Simulation summary

compound, symmetry, system, functional, isomer shift against CaSnO3 or SnO2 (Sn) [mm/s], quadrupole splitting (Sn) [mm/s], field gradient Vzz (Sn) [×10²¹ V/m²], field gradient's asymmetry (Sn)
NiAu14Sn intermetallic, Amm2, Sn-119 Mossbauer data, r²SCAN, 1.89, 0.57, -6.82, 0.01
zirconium tin selenide ZrSn2Se4, Pbam, Sn-119 Mossbauer data, r2SCAN+rVV10, 3.36, 0.72, -8.51, 0.32
SnAs4Se7, P-3m1, Sn-119 Mossbauer data, r2SCAN+rVV10, 3.54, 0.11, -1.27, 0.00
Ti3Ru4Sn, Pmmm, 119Sn Mössbauer spectrum, r²SCAN, 1.22, 0.83, 8.70, 1
Ca5Sn3 intermetallic, P63/mcm, Sn-119 Mossbauer data, r²SCAN, 1.97, -1.76, 20.0, 0.64
calcium lead tin bromide CaPb2SnBr8, P2/m, Sn-119 Mossbauer data, r2SCAN+rVV10, 4.22, 0.18, -1.87, 0.95
Zr2Cu2SnSiAs2, P-4m2, Sn-119 Mossbauer data, r²SCAN, 1.71, 1.62, -19.6, 0.00
Sn2SiF8, C2/m, Sn-119 Mossbauer data, r2SCAN+rVV10, 3.89, 1.99, -23.8, 0.22
cesium rubidium tin iodide Cs2RbSn2I7, I4/mmm, Sn-119 Mossbauer data, r2SCAN+rVV10, 3.86, 0.06, -0.68, 0.00
copper magnesium tin sulfide Cu2MgSnS4, I-42m, Sn-119 Mossbauer data, r²SCAN, 1.58, -0.02, 0.25, 0.00
barium mercury tin chloride BaHgSn2Cl8, P-1, Sn-119 Mossbauer data, r2SCAN+rVV10, 3.91, 1.02, -12.2, 0.21
Ni3SnSe2S2, C2, Sn-119 Mossbauer data, r²SCAN, 2.16, -0.24, 2.93, 0.13